Sc15VRu8OsPt7(20-25) (space group R3m, #160); r2SCAN; γ_surf: 2.1 J m⁻²
LaAg3AlTa3O12(11-20) (space group R-3c, #167); r2SCAN; γ_surf: 1.1 J m⁻²